Simulation summary

CaAu10Cu2 in P-1, neutral Cu-on-Au antisite (10-fold site), 26-atom cell by r2SCAN => average nearest-neighbor outward relaxation at the defect site -0.064 Å, maximum change in position of a host atom 0.108 Å
ordered Mg₀.₇₅Hg₀.₂₅S in Cmmm, neutral antisite S on the Hg sublattice (SHg), 32-atom simulation cell by r2SCAN => average nearest-neighbor outward relaxation at the defect site 0.024 Å, maximum change in position of a host atom 0.509 Å
Ti₄PdS₈ in C2/m, neutral S monovacancy (VS) (site 2 of 3), 26-atom simulation cell by r2SCAN => average nearest-neighbor outward relaxation at the defect site 0.313 Å, maximum change in position of a host atom 0.370 Å
Ga7AlSe7S in P3m1, neutral Ga-on-Se antisite (site 6 of 7), 48-atom cell by r2SCAN+D3(BJ) => average nearest-neighbor outward relaxation at the defect site 0.283 Å, maximum change in position of a host atom 0.611 Å
ordered WSnS₃.₅Se₀.₅ in Cm, neutral antisite Se on the Sn sublattice (SeSn) (next to 5 S and 1 Se), 36-atom simulation cell by r2SCAN => average nearest-neighbor outward relaxation at the defect site -0.039 Å, maximum change in position of a host atom 0.192 Å
Al₄CN₂O in I4̄2m, neutral N monovacancy (VN), 40-atom simulation cell by r2SCAN => average nearest-neighbor outward relaxation at the defect site 0.001 Å, maximum change in position of a host atom 0.050 Å
MgAg₂Cu in I4̄m2, neutral antisite Ag on the Mg sublattice (AgMg), 36-atom simulation cell by r2SCAN => average nearest-neighbor outward relaxation at the defect site -0.001 Å, maximum change in position of a host atom 0.023 Å
Ba₂In₂O₅ in Pmm2, neutral In monovacancy (VIn) (6-fold site), 36-atom simulation cell by r2SCAN => average nearest-neighbor outward relaxation at the defect site 0.078 Å, maximum change in position of a host atom 0.152 Å
Ti₄InGeC₂ in P6̄m2, neutral Ti monovacancy (VTi) (site 1 of 2), 32-atom simulation cell by r2SCAN => average nearest-neighbor outward relaxation at the defect site 0.093 Å, maximum change in position of a host atom 0.093 Å
CaMg₅La₂ in C2/m, neutral antisite La on the Ca sublattice (LaCa), 32-atom simulation cell by r2SCAN => average nearest-neighbor outward relaxation at the defect site 0.022 Å, maximum change in position of a host atom 0.039 Å
Ba₄CaInAl₅ in P6̄m2, neutral antisite In on the Ca sublattice (InCa), 44-atom simulation cell by r2SCAN => average nearest-neighbor outward relaxation at the defect site 0.060 Å, maximum change in position of a host atom 0.326 Å
Ta₇W₅ in Cmmm, neutral antisite Ta on the W sublattice (TaW) (next to 8 Ta), 24-atom simulation cell by r2SCAN => average nearest-neighbor outward relaxation at the defect site 0.025 Å, maximum change in position of a host atom 0.026 Å
Mg₃ScNi₄ in P4/mmm, neutral Sc monovacancy (VSc), 32-atom simulation cell by r2SCAN => average nearest-neighbor outward relaxation at the defect site -0.051 Å, maximum change in position of a host atom 0.107 Å
MgYZn₄ in P6/mmm, neutral Y monovacancy (VY), 36-atom simulation cell by r2SCAN => average nearest-neighbor outward relaxation at the defect site -0.060 Å, maximum change in position of a host atom 0.089 Å
Na₂YTlBr₆ in R3, neutral Y monovacancy (VY), 40-atom simulation cell by r2SCAN (remark: doubtful: the result may have an error that comes from the set-up or the analysis) => average nearest-neighbor outward relaxation at the defect site -0.024 Å
Ti5Al2N3 in R-3m, neutral Ti vacancy (site 1 of 3), 40-atom cell by r2SCAN => average nearest-neighbor outward relaxation at the defect site 0.073 Å, maximum change in position of a host atom 0.102 Å